{"formula": "Ni₇Ti", "sg": "P-6m2", "xc": "SevenNet-l3i5 (machine-learned potential)", "remark": "without LO-TO splitting", "highest zone-center phonon frequency [cm-1]": 295}
{"formula": "FeYGe", "sg": "P4/nmm", "xc": "MACE-MPA-0 (machine-learned potential)", "remark": "doubtful: it relaxed to a cell whose proportions differ from the given one's by over 8%; without LO-TO splitting", "highest zone-center phonon frequency [cm-1]": 198}